Computed values

DD-PBE0 predicts that interstitial H in amorphous In-Ga-Zn oxide (In:Ga:Zn = 1:3:6) (154-atom sample no. 8, Fermi level at the conduction band minimum, against ½H2) (remark: a learned potential made the glass; the activation energy is too high, to judge by measurements) has a lowest formation energy plus long-range migration barrier (charge +1) of 0.88 eV. DD-PBE0 gives an O vacancy in amorphous In-Ga-Zn oxide (In:Ga:Zn = 1:1:2) (mean over samples, Fermi level at the conduction band minimum, against ½O2) (remark: a learned potential made the glass; not checked against measurements) a lowest formation energy plus long-range migration barrier (charge +2) of 4.63 eV. DD-PBE0 predicts that V_O defect in amorphous In-Ga-Zn oxide, In/Ga/Zn = 3/2/1 (Δμ = 0 relative to ½O<sub>2</sub>, E<sub>F</sub> = CBM, sample 3 with 174 atoms) (remark: a learned potential made the glass; not checked against measurements; corrected for the glass's own relaxation) has a lowest formation energy plus long-range migration barrier (charge +2) of 3.85 eV. DD-PBE0 gives H_i in a-In-Ga-Zn-O (In:Ga:Zn = 2:1:3) (Δμ = 0 relative to ½H<sub>2</sub>, E<sub>F</sub> = CBM, sample 2 with 162 atoms) (remark: a learned potential made the glass; the activation energy is too high, to judge by measurements) a lowest formation energy plus long-range migration barrier (charge +1) of 0.28 eV. HISS predicts that oxygen vacancy in amorphous mixed In–Zn oxide, metal ratio In:Zn = 1:2 (Δμ = 0 relative to ½O<sub>2</sub>, E<sub>F</sub> = CBM, sample 6 with 156 atoms) (remark: a learned potential made the glass; not checked against measurements; the highest saddle's energy is only estimated) has a lowest formation energy plus long-range migration barrier (charge +2) of 4.55 eV. HISS gives interstitial H in amorphous In-Ga-Zn oxide (In:Ga:Zn = 3:1:2) (168-atom sample no. 1, Fermi level at the conduction band minimum, against ½H2) (remark: a learned potential made the glass; the activation energy is too high, to judge by measurements) a lowest formation energy plus long-range migration barrier (charge +1) of 0.14 eV. DFT-HSE06 gives interstitial hydrogen in amorphous gallium zinc oxide (Ga:Zn = 1:1) (Δμ = 0 relative to ½H<sub>2</sub>, E<sub>F</sub> = CBM, sample 1 with 162 atoms) (remark: a learned potential made the glass; the activation energy is too high, to judge by measurements) a lowest formation energy plus long-range migration barrier (charge +1) of 0.89 eV. HISS predicts that vacant O site in amorphous InGaZnO<sub>4</sub> (270 K/ps quench) (Δμ = 0 relative to ½O<sub>2</sub>, E<sub>F</sub> = CBM, sample 5 with 168 atoms) (remark: a learned potential made the glass; not checked against measurements; the highest saddle's energy is only estimated; corrected for the glass's own relaxation; a lower path may be missing) has a lowest formation energy plus long-range migration barrier (charge +2) of 4.50 eV.